At the r2SCAN+rVV10 level, orthorhombic ThTeS [Pnma, No. 62] shows an electrons per atom (filled shells, Th 6d) of 2.3, an electrons per atom (filled shells, Th 5f) of 0.6, a band centre from the valence band top (filled shells, Th 5f) of -2.34 eV, an electrons per atom (filled shells, Te 5s) of 1.7, a band centre from the valence band top (filled shells, Te 5s) of -11.06 eV and an electrons per atom (filled shells, Te 5p) of 4.4.